DFT results

HSE run on Si2NCl5(011) surface (P21/c, #14), Cl-terminated, with Cl, Cl, Cl and Si2Cl beneath, from the bulk band edges finished: electron affinity (EA) = 1.70 eV